| formula | symmetry | functional | result |
|---|---|---|---|
| tetragonal intermetallic Fe$_{5}$Rh$_{4}$Pd | P4/mmm, No. 123 | r2SCAN meta-GGA | ρλ along the worst axis 16.4 ×10⁻¹⁶ Ω m²; current spin polarisation P 64 % |
| La5Si3C | P63/mcm | r2SCAN meta-GGA | ρλ along the worst axis 63.6 ×10⁻¹⁶ Ω m² |